Computed values

## orthorhombic ZnNiAs (Pmn2₁)
revTPSS results
D(E) averaged from about 0.4 eV below to about 0.4 eV above E_F: 0.415 states/eV per atom

## orthorhombic Al₃NiY (Pnma), uniaxial ε_[010] = +1.5%, ε_⊥ = 0
DFT-r2SCAN results
D(E) averaged from about 0.4 eV below to about 0.4 eV above E_F: 0.420 states/eV per atom
strain-induced change in total energy: 2.362 meV atom⁻¹
uniaxial stress (tension positive): 2.873 GPa

## tetragonal CuAg₂BaF₈ (I4̄), under 15 GPa pressure
MS-PBEl results
D(E) averaged from about 0.4 eV below to about 0.4 eV above E_F: 0.230 states/eV per atom
spin polarization near the Fermi level: 22.03 %
maximum local spin moment: 0.703 μB

## hexagonal Al₄Hf₅ (P6₃/mcm)
r²SCAN+SOC results
D(E) averaged from about 0.4 eV below to about 0.4 eV above E_F: 0.737 states/eV per atom

## monoclinic Sc₂HfLa₆ (C2/m)
DFT-PBEsol results
D(E) averaged from about 0.4 eV below to about 0.4 eV above E_F: 1.488 states/eV per atom

## monoclinic SnNi₆Sc₄Ge₃ (Pm), under 4.5 GPa pressure
DFT-PBEsol results
D(E) averaged from about 0.4 eV below to about 0.4 eV above E_F: 0.634 states/eV per atom

## orthorhombic PbSi₂Ge₃ (C222)
DFT-PBEsol results
D(E) averaged from about 0.4 eV below to about 0.4 eV above E_F: 0.076 states/eV per atom
relative energy E_rel (reference: C2221 ordering): 17.16 meV atom⁻¹

## Ge3Ga2Te6 (R-3m)
optB88-vdW results
D(E) averaged from about 0.4 eV below to about 0.4 eV above E_F: 0.375 states/eV per atom